Calculations on a neutral Te vacancy (site 5 of 6) in MgCdZn4Te6 [Pmm2] (24-atom cell, from the pure elements) with hybrid DFT (HSE06) (remark: doubtful: it includes the strain energy of another functional's geometry) yield an E_f of 3.20 eV.